Computed values

Q: What does DD-PBE0 give for Li2Ca2Br3Cl3 (space group P1)?
A: The calculated electronic band gap is 7.56 eV.

Task: estimate the DFT-LDA result for K4CdP2 (space group R-3m).
Answer: calculated electronic band gap 0.68 eV

Task: estimate the HSE12s result for Nb4Rh (space group R-3m).
Answer: calculated electronic band gap 0.00 eV

Q: What does r2SCAN meta-GGA give for VRh (space group P2/m) (+2% biaxial strain in the (001) plane)?
A: The calculated electronic band gap is 0.00 eV.

Task: estimate the HSE06 hybrid DFT result for HfGaAl (space group P-6m2).
Answer: calculated electronic band gap 0.00 eV

Task: estimate the r2SCAN meta-GGA result for HfWGaC (space group P-3m1).
Answer: calculated electronic band gap 0.00 eV

Q: What does DFT-LDA give for WO2 (space group Fm-3m) (-0.5% biaxial strain in the (001) plane)?
A: The calculated electronic band gap is 0.00 eV.

Q: What does DD-PBE0+SOC give for Ga4GeO4 (space group I-4)?
A: The calculated electronic band gap is 1.87 eV.

Task: estimate the vdW-DF-cx result for GeSe2 (space group P63mc).
Answer: calculated electronic band gap 0.00 eV
Experiment gives GeSe2 (amorphous) an optical gap of 2.18 eV (298 K, Tauc gap).

Q: What does TASK give for Mg3ZnO4 (space group R-3m)?
A: The calculated electronic band gap is 5.27 eV.

Task: estimate the r2SCAN+SOC result for YRh2Sn (space group I4/mmm).
Answer: calculated electronic band gap 0.00 eV

Task: estimate the DFT (PBEsol) result for In3Al2P3As2 (space group R3m) (at 1.5 GPa).
Answer: calculated electronic band gap 0.74 eV

Task: estimate the HSE06 hybrid DFT result for La2RhNiB2N2 (space group P-4m2).
Answer: calculated electronic band gap 0.00 eV

Q: What does OFR2 give for Zr4Ge2CN (space group P-3m1) (on the lattice of Zr4Sn2CN)?
A: The calculated electronic band gap is 0.00 eV.

Q: What does r2SCAN meta-GGA give for GaAl3P2Sb2 (space group Cm)?
A: The calculated electronic band gap is 0.86 eV.

Task: estimate the HSE03 result for Fe3GeAl2 (space group P4/mmm) (remark: doubtful: the cell isn't fully relaxed).
Answer: calculated electronic band gap 0.00 eV

Task: estimate the HSE06 hybrid DFT result for Au4In7Sn (space group P-43m).
Answer: calculated electronic band gap 0.00 eV

Task: estimate the RS-DDH result for wurtzite MgSe (space group P63mc).
Answer: calculated electronic band gap 4.12 eV
Measurements on MgSe (zinc blende, F-43m) find a band gap of 4.05 eV (300 K).

Task: estimate the HSE06 hybrid DFT result for Mg2CdZn3Se6 (space group P3m1).
Answer: calculated electronic band gap 0.73 eV

Task: estimate the DFT-LDA result for K4Na2AsP (space group P-6m2).
Answer: calculated electronic band gap 0.53 eV

Task: estimate the WC result for LaBiInS4Cl (space group Cm).
Answer: calculated electronic band gap 1.62 eV

Q: What does HSEsol give for ZnTiO3 (space group P-1) (+1% biaxial strain in the (001) plane)?
A: The calculated electronic band gap is 4.90 eV.
Experiment gives unstrained ZnTiO3 (R-3) a band gap of 3.1 eV.

Q: What does HSE06 hybrid DFT give for HfAuAl (space group F-43m)?
A: The calculated electronic band gap is 0.96 eV.

Q: What does HSE06 hybrid DFT give for stannite Cu2CdSiTe4 (space group I-42m)?
A: The calculated electronic band gap is 1.32 eV.